Calculated properties

CdGeI6, sheet, +0.8% biaxial strain in its plane by GGA-PBEsol -> ⟨d_NN⟩ 2.780 Å, out-of-plane distance between the outermost atoms 3.263 Å, minimum first-shell distance around I 2.757 Å, longest I–neighbour distance in the first coordination sphere 2.948 Å